## gaseous TiEtCl, name: chloro(ethyl)titanium
B2GP-PLYP-D3(BJ)//ωB97X-D3(BJ) results
remark: not checked against measurements; not a one-electron transition, so may not be a spectrum's first strong band
VIE: 7.10 eV

## amorphous In-Ga mixed oxide with a molar In-to-Ga ratio of 1:1, O atom (of a hydroxyl; neighbours In at 2.13 Å (which has 5 O), In at 2.26 Å (6 O), In at 2.56 Å (6 O); H at 0.979 Å; 0.98 Å from the defect) at interstitial H (charge -1; as a hydroxyl; nearest metals In at 2.7 Å, In at 2.7 Å, Ga at 2.9 Å, In at 3.0 Å and In at 3.0 Å)
LAK ΔSCF on r2SCAN geometries results
remark: a learned potential made the glass; metals trap two of the electrons, and in HSE06 such forms are almost never as stable as charge +1; without the cell's charged background, about 0.2 eV higher per unit of positive charge
ΔBE(O 1s) relative to the O mean in the defect-free film: 1.19 eV

## gas-phase ion-pair formation e⁻ + ZnEt(NEtMe) → ZnEt⁻ + NEtMe⁺ (rearranged) + e⁻
PBE0-D3(BJ)//ωB97X-D3(BJ) results
remark: not checked against measurements
thermochemical onset at 0 K: 7.36 eV

## Mo/Rh(111) (single adatom, 1.5% biaxial tensile strain)
transition-state theory on r2SCAN+rVV10 with PBEsol's prefactor results
remark: not checked against measurements; the slab's magnetism may be an artefact
hopping rate per path in the easiest direction at 25 °C: 75000 s⁻¹
hopping rate per path in the easiest direction at 100 °C: 2.6e+06 s⁻¹
hopping rate per path in the easiest direction at 250 °C: 1.5e+08 s⁻¹
hopping rate per path in the easiest direction at 400 °C: 1.4e+09 s⁻¹